DFT results

Crystal & Symmetry & Case & Method & Remark & Result \\
\hline
interstitial O in amorphous In-Ga-Zn oxide (In:Ga:Zn = 1:1:2) & - & at a site where it rests at charge 0 as a peroxide ion, with O bonded to Ga at 1.89 Å, Ga at 1.97 Å, and O bonded to Zn at 2.10 Å, In at 2.14 Å, Fermi level at the conduction band minimum, against ½O2 & DD-PBE0 & a learned potential made the glass; not checked against measurements, and a related check on crystals missed; one site in one model & formation energy (charge 0) 1.07 eV \\
clean TiN (100) facet & - & MoOCl4 adsorbed on a full inhibitor layer of bis(dimethylamino)dimethylsilane (bound by SiMe2(NMe2)2 → SiC4H12N* + C2H6N*; 1.1 per nm²), less one molecule per cell,, 1.78 nm² cell & optB88-vdW//r2SCAN+rVV10 & not checked against measurements; its electronic state is in doubt & molecular adsorption energy (negative if bound) -5.78 eV \\
otherwise H-passivated Si(110) surface & - & reaction SiH2Cl2(g) → SiHCl2* + H* (dissociative adsorption) at two bonded surface atoms (bare Si and bare Si), 1.25 nm² cell & HSE06-D3(BJ)//r2SCAN+rVV10 with a CCSD(T) cluster correction & not checked against measurements & adsorption energy before reaction (negative if bound) -0.40 eV; reaction energy (from the separated reactants to the product) -2.49 eV \\
the reaction N(CH3)2* → CH3NCH2* + H* on Al-terminated θ-CuAl2(001) & - & - & harmonic transition-state theory on RPBE//rev-vdW-DF2 & the barrier may be too low, as DFT didn't follow the whole path & log10 of the forward rate constant in s⁻¹ (200 °C) 5.0; log10 of the forward rate constant in s⁻¹ (300 °C) 6.4; log10 of the forward rate constant in s⁻¹ (400 °C) 7.4; log10 of the backward rate constant in s⁻¹ (300 °C, per site at unit coverages) 4.5 \\
one Pb atom on free-standing graphene with a divacancy & - & - & r2SCAN+rVV10 & not checked against measurements; a trap on the path costs more to leave; the highest hop lies on one face, not in the crossing; leaving the opening costs more & barrier to pass through the sheet from where it lands 0.34 eV \\
product complex of the gas-phase reaction Ti(N(CH3)2)4 + cyclo[NHSiH2NHSiH2] → Ti(cyclo[NSiH2NHSiH2])(N(CH3)2)3 + HN(CH3)2 & - & singlet; second reactant: a molecular model of a silazane ring of two Si; surface modeled: silicon nitride & r2SCAN-D4//ωB97X-D3(BJ) & not checked against measurements; a structure keeps a stray imaginary mode & enthalpy at 298 K relative to the separated reactants -63.5 kJ/mol \\
gas-phase DEA pathway from ZrF₃(NH₂) to the fragment anion NH₂⁻ and its neutral counterpart ZrF₃ & - & - & ωB97M-V//ωB97X-D3(BJ) & not checked against measurements & thermochemical threshold energy at 0 K 3.69 eV \\
amorphous phase of In-Ga-Zn-O with 2:1:1 cation stoichiometry & - & O atom (bonded to 2 In and 1 Zn; 3.46 Å from the defect) at interstitial H (charge -1; as a hydroxyl; nearest metals Zn at 2.5 Å, Ga at 2.8 Å, In at 2.8 Å, In at 3.0 Å and In at 3.0 Å) & LAK on r2SCAN geometries & such values missed their lab check; a learned potential made the glass; it may ionize in a larger cell; metals trap two of the electrons, and in HSE06 such forms are almost never as stable as charge +1; the sign means little, as η is near 1 & quadrupole coupling C_Q of ¹⁷O -4.38 MHz \\
amorphous HfO₂ with 6.7 OH/nm² & - & reaction O-H* + Hf(OtBu)4 → O-Hf(OtBu)3* + tBuOH (Hf(OtBu)4 = tetrakis(tert-butoxo)hafnium) at a full inhibitor layer of bis(dimethylamino)dimethylsilane (bound by SiMe2(NMe2)2 + H* → SiC4H12N* + C2H7N; 1.7 per nm²), less one molecule per cell,, 1.19 nm² cell, gas at 10 Pa & transition-state theory on rev-vdW-DF2//r2SCAN+rVV10 & not checked against measurements; one patch of a glass that a learned potential made; with estimated vibrations & log10 of the reverse rate constant in s⁻¹ (250 °C) 11.0; log10 of the reaction probability per collision (250 °C) -5.5 \\
rock-salt ZrN & Fm3̄m, No. 225 & r2SCAN structure & HSE06 + Boltzmann transport with a constant mean free path & the same calculation in r2SCAN missed its lab check & apparent carrier density from the size of the mean Hall coefficient at 295 K 5.05 ×10²² cm⁻³; Hall mobility at 295 K per nm of mean free path 1.84 cm²/(V s) \\
gas-phase dissociative ionization e⁻ + Al(MeCp)Me2 → Al(MeCp)Me⁺ + CH3 + 2 e⁻ & - & - & B2GP-PLYP-D3(BJ)//ωB97X-D3(BJ) & not checked against measurements & thermochemical threshold energy at 0 K 8.13 eV \\
gaseous RuMeF & - & name: fluoro(methyl)ruthenium & CCSD(T)//ωB97X-D3(BJ) & not checked against measurements & adiabatic ionization energy 8.54 eV; vertical electron affinity 1.74 eV \\
surface reaction Ir(CH₂CHCH₂)(CO)₃(ads) + O(ads) → Ir(CH₂CHCH)(CO)₃(ads) + OH(ads) on Ir(111) & - & - & harmonic transition-state theory on r2SCAN+rVV10//rev-vdW-DF2 & the same calculation in rev-vdW-DF2 missed its lab check on barriers; a bond is so stretched that an adsorbate may be little more than its pieces; a ligand is bound by another atom than usual & log10 of the forward rate constant in s⁻¹ (200 °C, per site at unit coverages) -1.0; log10 of the forward rate constant in s⁻¹ (300 °C, per site at unit coverages) 1.3; log10 of the forward rate constant in s⁻¹ (400 °C, per site at unit coverages) 3.0 \\
Ir-for-Ta substitution in amorphous Ta₃₆Si₁₄N₅₀ & - & mean over sites & r2SCAN & not checked against measurements; a learned potential made the glass; some hops end in hardly any well; some hops differ from the host atom's; only 1 site gave a value; sites were chosen for an easy hop of the host's atom & activation energy of the vacancy hop relative to Ta's own (barrier difference less binding) 0.84 eV \\
amorphous phase of In-Ga-Zn-O with 10:1:1 cation stoichiometry & - & O atom (bonded to 3 In; 3.26 Å from the defect) at interstitial H (charge +1; as a hydroxyl; nearest metals In at 2.5 Å, In at 2.7 Å, Zn at 2.7 Å, In at 2.9 Å and In at 3.1 Å) & HSE06 on r2SCAN geometries & such values missed their lab check; a learned potential made the glass & quadrupole coupling C_Q of ¹⁷O 5.60 MHz \\
gas-phase oxidative addition IrCp(CO) + CH3OH → IrH(CH3O)Cp(CO) & - & - & ωB97M-V//ωB97X-D3(BJ) & this method missed its lab check on activation energies; strong spin-orbit coupling is left out & activation enthalpy at 298 K (from separated reactants, singlet path) -36.9 kJ/mol \\
gas-phase reaction Zr(vinyl)(OMe)3 → Zr(OMe)3 + vinyl & - & - & a collision-limit estimate on CCSD(T)//PBE0-D3(BJ) & not checked against measurements & log10 of an upper bound on the high-pressure rate constant in s⁻¹ (200 °C) -17.3; log10 of an upper bound on the high-pressure rate constant in s⁻¹ (300 °C) -10.8; log10 of an upper bound on the high-pressure rate constant in s⁻¹ (400 °C) -6.3 \\
LaNiSb & P6₃/mmc, No. 194 & r2SCAN structure & LAK + Boltzmann transport with a constant mean free path & the same calculation in r2SCAN missed its lab check; the mean Hall coefficient's sign depends on the scattering that is assumed; so anisotropic that a polycrystal's value can lie far from the mean & ordinary weak-field Hall coefficient at 295 K (negative if electron-like) (field along a) -6.93 ×10⁻¹⁰ m³/C; ordinary weak-field Hall coefficient at 295 K (negative if electron-like) (field along c) -0.947 ×10⁻¹⁰ m³/C; ordinary weak-field Hall coefficient at 295 K (negative if electron-like) (averaged over directions) -4.94 ×10⁻¹⁰ m³/C \\
dissociative electron attachment to gas-phase SnH₂(NH₂) yielding SnH(NH₂)⁻ + H & - & - & r2SCAN-D4//ωB97X-D3(BJ) & not checked against measurements & thermochemical threshold energy at 0 K 0.96 eV \\
Hf₀.₅Zr₀.₅O₂ (polar orthorhombic, Pca2_1) co-doped with La on 12.5% and Ce on 6.25% of cation sites, with charge-compensating vacancies on 3.12% of the O sublattice & - & stress-free, one quasi-random Hf13Zr13La4Ce2O62 cell, single domain, axis 1 the long one and 3 along the polarization as counted from fluorite & HSE06 & not checked against measurements; the polar phase is strongly distorted & piezoelectric constant e33 -0.87 C/m²; piezoelectric constant e31 -1.06 C/m²; piezoelectric constant e32 -1.01 C/m²; piezoelectric constant e15 0.06 C/m²; piezoelectric constant e24 0.37 C/m² \\
Ag in place of one Si atom in the top plane of the Co/Si-terminated CoSi(100) surface & - & - & RPBE on rescaled rev-vdW-DF2 geometries & the same calculation in rev-vdW-DF2 missed its lab check on pure metals; the clean slab may be magnetic & substitution energy (Ag taken from solid Ag, Si returned to solid Si) 1.71 eV \\
the gas-phase reaction Rh(iPr-amd)(CO)2 + H2 → RhH(CO)2 + HiPr-amd & - & iPr-amd: N,N'-diisopropylacetamidinato & ωB97M-V//PBE0-D3(BJ) & not checked against measurements; the saddle lies below the separated products; oxidative addition wasn't searched & activation enthalpy at 298 K (one step, from separated reactants) 84.0 kJ/mol; Gibbs energy of activation at 298 K and 1 bar (one step, from separated reactants) 123 kJ/mol; Gibbs energy of activation at 500 K and 1 bar (one step, from separated reactants) 149 kJ/mol; Gibbs energy of activation at 700 K and 1 bar (one step, from separated reactants) 175 kJ/mol \\
aqueous oxidation of the Si-H bond of Si(OSiH3)(SiH3)2-H (a cluster model of silicon's native oxide) by HO2⁻ & - & 3 further explicit waters, etchant at 1 mol/L, multistep oxidation & ωB97M-V/C-PCM//B3LYP-D4 & this method missed its lab check; probably too high, as this functional overestimates saddles with a long O-O bond & Gibbs energy of the second transition state relative to the separated reactants (H-O forms, Si-H breaks and O-O breaks, 25 °C) 48.2 kJ/mol \\
gas-phase dissociative ionization e⁻ + iPr-amd → (CH3)2CHNCNCH(CH3)2 + CH3⁺ + 2 e⁻ & - & parent molecule: the neutral radical of the N,N'-diisopropylacetamidinato ligand & PBE0-D3(BJ)//ωB97X-D3(BJ) & not checked against measurements & thermochemical threshold energy at 0 K 11.11 eV \\
clean (110)-oriented RuAl surface & - & surface Ru atom (bonded to 6 Al and 4 Ru, and to Br of the adsorbate; 0.1 Å above the adsorbate-free surface's top heavy atom; one of 4 alike) beside reacted Br2 (split into 2 × Br (on Ru)), coverage 1.00 per nm² & PBEsol ΔSCF on r2SCAN+rVV10 geometries & its lab check passed, but had no case like this; its calibration, in a metal, may not carry over; other products may be lower & core-level Ru 3d5/2 binding energy (from the Fermi level, calibrated to one measured line) 278.76 eV \\
(NH₂ + H)/AlN(101̄0) at full coverage (one NH₂ atop each surface Al, one H atop each surface N) & - & band of the scissor of NH2 bonded to Al (mixed with the scissor of NH2 bonded to Al and Mo; 5 modes per cell) at the reacting site after the step N-H* + MoO2Cl2 → N-MoO2Cl* + HCl, 0.9 nm² cell & rev-vdW-DF2 & the product may have lower forms & harmonic wavenumber (intensity-weighted mean) 1529 cm-1 \\
gaseous Mo(PhEt)⁻ & - & doublet, anion of: (ethylbenzene)molybdenum & ωB97X-D3(BJ) & - & shortest Mo-C distance (center to ligand) 2.164 Å; longest Mo-C distance (center to ligand) 2.179 Å \\
bare monoclinic ZrO2(-111) & - & reaction Hf(NEtMe)4 → Hf(NEtMe)3* + NEtMe* (dissociative adsorption), 1.33 nm² cell & RPBE//r2SCAN+rVV10 & r2SCAN+rVV10 missed its lab check on barriers; a lower path may exist; crowded by its periodic images & transition-state energy (relative to the separated reactants) 1.34 eV; reverse barrier 0.21 eV \\
uncovered (0001) face of ruthenium & - & band of the symmetric C-H stretch of CH3 bonded to three Ru (one mode per cell) at the reacting site before the step Me* + H* → CH4 (earlier: CH4 dissociates at a bond to H), 1.0 nm² cell & PBEsol & such values missed their lab check in r2SCAN+rVV10 & harmonic wavenumber 2588 cm-1 \\
NH₃(ads) on HfSi(210) (Si-term., b < c < a) & - & - & detailed balance with unit sticking on r2SCAN+rVV10//rev-vdW-DF2 & the same calculation in rev-vdW-DF2 missed its lab check on binding energies & log10 of the desorption rate constant in s⁻¹ (200 °C) 1.0; log10 of the desorption rate constant in s⁻¹ (300 °C) 3.4; log10 of the desorption rate constant in s⁻¹ (400 °C) 5.1 \\
(303̄2) twin in WC-type MoP & - & - & r2SCAN & not checked against measurements & work of separation 2.74 J/m² \\
amorphous In-Ga-Zn oxide (In:Ga:Zn = 5:1:6) & - & Zn atom (with a share of the trapped electrons; neighbours O at 1.90, 1.93 and 2.05 Å; nearest metal In at 2.64 Å; 4.1 Å from the defect) at interstitial H (charge -1; as a hydroxyl; nearest metals Zn at 2.1 Å, In at 2.4 Å, Zn at 2.5 Å, Zn at 2.6 Å and Zn at 2.9 Å) & LAK on r2SCAN geometries & such values missed their lab check; a learned potential made the glass; the structure isn't a minimum in HSE06; it may ionize in a larger cell; metals trap two of the electrons, and in HSE06 such forms are almost never as stable as charge +1; includes a lasting rearrangement of the glass & quadrupole coupling C_Q of ⁶⁷Zn -20.5 MHz; field-gradient asymmetry η 0.76 \\